First-principles data

Compound	Symmetry	System	Functional	Remark	Result
AlAg₅	Cmmm	neutral vacancy on the Ag sublattice (V(Ag)) (site 1 of 3), 36-atom cell	HSE06 hybrid DFT	doubtful	density of states within about 0.4 eV of the Fermi level 0.265 states/eV per atom
michenerite (BiPdTe)	-	neutral vacancy on the Te sublattice (V(Te)), 24-atom cell	rev-vdW-DF2	-	density of states within about 0.4 eV of the Fermi level 0.466 states/eV per atom
Pd2Ge	P31m	Ti substituting for Pd (11-fold site), 1 in 18	WC	-	density of states within about 0.4 eV of the Fermi level 0.357 states/eV per atom
Sc4IrCoNi2	R-3m	Ti substituting for Sc (8-fold site), 1 in 16	DFT (PBEsol)	-	density of states within about 0.4 eV of the Fermi level 0.654 states/eV per atom
Al₂Ga₄N₅As	P3m1	-	r²SCAN+D4	-	density of states within about 0.4 eV of the Fermi level 0.083 states/eV per atom
Co2Si-type SnPd₂	-	-	r2SCAN meta-GGA	-	density of states within about 0.4 eV of the Fermi level 0.326 states/eV per atom
W₃VB₈	P6/mmm	-	DFT (PBEsol)	-	density of states within about 0.4 eV of the Fermi level 0.479 states/eV per atom; shear modulus (Hill average) 168.2 GPa; Young's modulus (Hill average) 431.7 GPa; elastic constant C11 613.1 GPa; elastic constant C12 171.0 GPa; elastic constant C13 251.6 GPa
Mo₃Cr₃ZrP₄	P6̄m2	-	r2SCAN meta-GGA	-	density of states within about 0.4 eV of the Fermi level 0.575 states/eV per atom; spin polarisation near the Fermi level 4.18 %; largest spin moment on one atom 2.914 μB